Calculated properties

Within rev-vdW-DF2, Tb2(CN2)3 in C2/m is found to have an E_f of -0.88 eV per atom.

Within r2SCAN+rVV10, Li2PtIn in F-43m is found to have an E_f of -0.61 eV per atom.